Calculated properties

Compound & Symmetry & Theory & Result \\
\hline
In31MoO32 & P4mm & r2SCAN & calculated density 5.95 g cm⁻³; energy above the lowest-energy combination of other phases 31 meV atom⁻¹; energy of cohesion 4.19 eV atom⁻¹ \\
Ti$_4$Co$_4$SnSb$_3$H & Cm, No. 8 & r2SCAN & net spin moment 0.00 μ_B/atom \\